1. Ta4W3Al in Pmmm: MACE-MPA-0 (machine-learned potential) shear modulus (Hill average) 81.94 GPa, Young's modulus (Hill average) 221.8 GPa, Poisson's ratio (Hill average) 0.354, longitudinal speed of sound in a polycrystal 4.757 km/s, transverse speed of sound in a polycrystal 2.263 km/s, elastic Debye temperature 295.4 K
2. orthorhombic AlNbHf₂C₄ in Pmmm, No. 47: SevenNet-l3i5 (machine-learned potential) shear modulus (Hill average) 143.2 GPa, Young's modulus (Hill average) 355.5 GPa, Poisson's ratio (Hill average) 0.242, longitudinal speed of sound in a polycrystal 6.732 km/s, transverse speed of sound in a polycrystal 3.928 km/s, elastic Debye temperature 570.7 K
3. tetragonal Pt₃PdHf₂ in P4mm, No. 99: PET-OMAD-S (machine-learned potential) shear modulus (Hill average) 55.45 GPa, Young's modulus (Hill average) 151.7 GPa, elastic constant C11 226.8 GPa, elastic constant C12 193.5 GPa, elastic constant C13 149.6 GPa, elastic constant C33 289.3 GPa
4. rhombohedral SnGaPdLa in R3m, No. 160: PET-OMAD-S (machine-learned potential) shear modulus (Hill average) 27.83 GPa, Young's modulus (Hill average) 74.40 GPa, elastic constant C11 139.2 GPa, elastic constant C12 68.45 GPa, elastic constant C13 58.29 GPa, elastic constant C33 76.58 GPa
5. trigonal Ti₆CN₅ in P3̄m1, No. 164: PET-OMat-S (machine-learned potential) shear modulus (Hill average) 162.4 GPa, Young's modulus (Hill average) 405.4 GPa, elastic constant C11 479.8 GPa, elastic constant C12 156.4 GPa, elastic constant C13 168.9 GPa, elastic constant C33 462.7 GPa
6. rhombohedral OsFrF₆ in R3̄m, No. 166: GGA-PBEsol shear modulus (Hill average) 5.14 GPa, Young's modulus (Hill average) 13.56 GPa, elastic constant C11 23.06 GPa, elastic constant C12 9.46 GPa, elastic constant C13 5.43 GPa, elastic constant C33 25.46 GPa
7. tetragonal CaK₂GeO₄ in I4̄, No. 82: GGA-PBEsol shear modulus (Hill average) 14.05 GPa, Young's modulus (Hill average) 38.07 GPa, elastic constant C11 97.61 GPa, elastic constant C12 30.49 GPa, elastic constant C13 41.97 GPa
8. trigonal RhIrBaO₆ in P312, No. 149: HSE06 shear modulus (Hill average) 36.46 GPa, Young's modulus (Hill average) 97.20 GPa, elastic constant C11 218.6 GPa, elastic constant C12 131.8 GPa, elastic constant C13 47.75 GPa, elastic constant C33 98.29 GPa
9. BaSr3Si8 in R32: GGA-PBEsol shear modulus (Hill average) 33.85 GPa, Young's modulus (Hill average) 85.88 GPa, highest zone-centre vibration of the computed cell 411.9 cm⁻¹, energy of mixing from BaSi2 and SrSi2 in the P4332 structure 0.967 meV/atom, Poisson's ratio (Hill average) 0.269, longitudinal speed of sound in a polycrystal 5.367 km/s
10. orthorhombic Li₂Na₂Cs₄TeSe₃ in Fmm2, No. 42: PET-OMat-S (machine-learned potential) shear modulus (Hill average) 7.57 GPa, Young's modulus (Hill average) 19.61 GPa, highest zone-centre vibration of the computed cell 264.4 cm⁻¹, energy of mixing from Cs2NaLiTe2 and Cs2NaLiSe2 in the P-4m2 structure 7.509 meV/atom, Poisson's ratio (Hill average) 0.296, longitudinal speed of sound in a polycrystal 2.602 km/s
11. trigonal Cd₂KRbAs₂ in P3̄m1, No. 164: PET-OMAD-S (machine-learned potential) shear modulus (Hill average) 17.96 GPa, Young's modulus (Hill average) 44.37 GPa, elastic constant C11 83.91 GPa, elastic constant C12 32.57 GPa, elastic constant C13 9.01 GPa, elastic constant C33 28.16 GPa
12. orthorhombic InRbSe in Cmcm, No. 63: GGA-PBEsol shear modulus (Hill average) 11.37 GPa, Young's modulus (Hill average) 29.47 GPa, Poisson's ratio (Hill average) 0.295, longitudinal speed of sound in a polycrystal 2.889 km/s, transverse speed of sound in a polycrystal 1.556 km/s, elastic Debye temperature 161.4 K
13. trigonal NbTa₂V₃C₆ in P3̄m1, No. 164: PET-OMAD-S (machine-learned potential) shear modulus (Hill average) 164.7 GPa, Young's modulus (Hill average) 416.1 GPa, elastic constant C11 505.8 GPa, elastic constant C12 173.2 GPa, elastic constant C13 203.4 GPa, elastic constant C33 462.4 GPa
14. TiPtCu in P-6m2: PET-OMAD-S (machine-learned potential) shear modulus (Hill average) 43.62 GPa, Young's modulus (Hill average) 121.4 GPa, elastic constant C11 294.1 GPa, elastic constant C12 204.1 GPa, elastic constant C13 91.41 GPa, elastic constant C33 321.3 GPa
15. LaCoGa3 in I4mm: PET-OMat-S (machine-learned potential) shear modulus (Hill average) 31.06 GPa, Young's modulus (Hill average) 82.01 GPa, elastic constant C11 127.3 GPa, elastic constant C12 28.18 GPa, elastic constant C13 64.91 GPa, elastic constant C33 120.1 GPa
16. tetragonal ZrTi₄N₄ in I4/m, No. 87: SevenNet-l3i5 (machine-learned potential) shear modulus (Hill average) 132.2 GPa, Young's modulus (Hill average) 334.7 GPa, elastic constant C11 426.4 GPa, elastic constant C12 134.4 GPa, elastic constant C13 140.3 GPa, elastic constant C33 457.0 GPa
17. monoclinic Rh₂InCu₃O₆ in C2/m, No. 12: PET-OMAD-S (machine-learned potential) shear modulus (Hill average) 38.09 GPa, Young's modulus (Hill average) 105.8 GPa, highest zone-centre vibration of the computed cell 688.4 cm⁻¹, energy of mixing from CuRhO2 and CuInO2 in the R-3m structure 16.20 meV/atom, Poisson's ratio (Hill average) 0.389, longitudinal speed of sound in a polycrystal 5.523 km/s
18. rhombohedral ZrLa₂SrO₆ in R3̄, No. 148: SevenNet-l3i5 (machine-learned potential) shear modulus (Hill average) 49.22 GPa, Young's modulus (Hill average) 125.2 GPa, elastic constant C11 188.1 GPa, elastic constant C12 83.97 GPa, elastic constant C13 40.60 GPa, elastic constant C33 139.4 GPa
19. trigonal GaIn₂AsSb₂ in P3m1, No. 156: GGA-PBEsol shear modulus (Hill average) 24.12 GPa, Young's modulus (Hill average) 62.15 GPa, elastic constant C11 84.23 GPa, elastic constant C12 32.99 GPa, elastic constant C13 28.23 GPa, elastic constant C33 93.08 GPa
20. tetragonal AgPd₂W in P4/mmm, No. 123: PET-MAD-S 1.6 (machine-learned potential) shear modulus (Hill average) 68.55 GPa, Young's modulus (Hill average) 179.9 GPa, elastic constant C11 286.2 GPa, elastic constant C12 79.91 GPa, elastic constant C13 124.6 GPa, elastic constant C33 211.9 GPa
21. rhombohedral MgSrAsI in R3̄m, No. 166: PET-OMat-S+D3(BJ) (machine-learned potential) shear modulus (Hill average) 15.22 GPa, Young's modulus (Hill average) 38.25 GPa, elastic constant C11 58.47 GPa, elastic constant C12 15.37 GPa, elastic constant C13 13.87 GPa, elastic constant C33 37.93 GPa
22. monoclinic HgAg₂SiS₃Te in Cm, No. 8: MACE-MPA-0 (machine-learned potential) shear modulus (Hill average) 12.17 GPa, Young's modulus (Hill average) 32.98 GPa, Poisson's ratio (Hill average) 0.355, longitudinal speed of sound in a polycrystal 3.148 km/s, transverse speed of sound in a polycrystal 1.492 km/s, elastic Debye temperature 170.1 K
23. Ga2AlBSb4 in P-42m: GGA-PBEsol shear modulus (Hill average) 35.85 GPa, Young's modulus (Hill average) 89.99 GPa, elastic constant C11 98.12 GPa, elastic constant C12 44.05 GPa, elastic constant C13 43.69 GPa, elastic constant C33 92.13 GPa
24. Ba2CuZnGe2 in P-6m2: PET-OMAD-S (machine-learned potential) shear modulus (Hill average) 23.00 GPa, Young's modulus (Hill average) 58.93 GPa, elastic constant C11 82.23 GPa, elastic constant C12 37.27 GPa, elastic constant C13 26.30 GPa, elastic constant C33 65.14 GPa
25. Hf2ZrAl6 in P6/mmm: PET-OMat-S (machine-learned potential) shear modulus (Hill average) 60.01 GPa, Young's modulus (Hill average) 152.1 GPa, elastic constant C11 177.2 GPa, elastic constant C12 67.37 GPa, elastic constant C13 81.27 GPa, elastic constant C33 168.2 GPa
26. trigonal GaB₂P₃ in P3m1, No. 156: SevenNet-0 (machine-learned potential) shear modulus (Hill average) 46.86 GPa, Young's modulus (Hill average) 124.3 GPa, elastic constant C11 181.2 GPa, elastic constant C12 86.25 GPa, elastic constant C13 82.61 GPa, elastic constant C33 210.4 GPa
27. triclinic Cu₂TeI₂Br₄ in P1̄, No. 2: PET-OMat-S+D3(BJ) (machine-learned potential) shear modulus (Hill average) 8.86 GPa, Young's modulus (Hill average) 22.88 GPa, highest zone-centre vibration of the computed cell 201.5 cm⁻¹, energy of mixing from Cu2TeBr6 and Cu2TeI6 in the R-3 structure 2.838 meV/atom, Poisson's ratio (Hill average) 0.292
28. tetragonal GaCoIr₂ in P4/mmm, No. 123: r²SCAN (remark: not the ground state; doubtful) shear modulus (Hill average) 91.28 GPa, Young's modulus (Hill average) 244.0 GPa, elastic constant C11 406.9 GPa, elastic constant C12 141.7 GPa, elastic constant C13 203.5 GPa, elastic constant C33 328.2 GPa
29. RbCsO6 in Cmmm: MACE-MPA-0 (machine-learned potential) (remark: doubtful: it relaxed to a cell whose proportions differ from the given one's by over 8%) shear modulus (Hill average) 5.19 GPa, Young's modulus (Hill average) 13.93 GPa, Poisson's ratio (Hill average) 0.342, longitudinal speed of sound in a polycrystal 2.645 km/s, transverse speed of sound in a polycrystal 1.298 km/s, elastic Debye temperature 156.8 K
30. tetragonal RuCrNbTa in P4mm, No. 99: MACE-MPA-0 (machine-learned potential) shear modulus (Hill average) 92.97 GPa, Young's modulus (Hill average) 248.1 GPa, elastic constant C11 426.1 GPa, elastic constant C12 160.2 GPa, elastic constant C13 164.0 GPa, elastic constant C33 420.5 GPa
31. cubic AlIrOsHf in F4̄3m, No. 216: PET-OMAD-S (machine-learned potential) shear modulus (Hill average) 115.4 GPa, Young's modulus (Hill average) 296.1 GPa, elastic constant C11 367.9 GPa, elastic constant C12 157.6 GPa, elastic constant C44 122.7 GPa, Poisson's ratio (Hill average) 0.283
32. trigonal V₂HfBaO₈ in P3̄m1, No. 164: LDA shear modulus (Hill average) 28.61 GPa, Young's modulus (Hill average) 76.61 GPa, elastic constant C11 139.6 GPa, elastic constant C12 76.80 GPa, elastic constant C13 44.90 GPa